DFT results

* FrCdI2Cl (P4/mmm): PBEsol (remark: doubtful: the cell and its end members may not have kept one structure) energy of mixing from FrCdCl3 and FrCdI3 in the Pm-3m structure 20.62 meV/atom